Calculated properties

compound; symmetry; method; remark; highest phonon wavenumber at q = 0 (without LO–TO splitting) [cm-1]
RuTiPb2O6; P4/mmm; MACE-MPA-0 (machine-learned potential); without LO-TO splitting; 622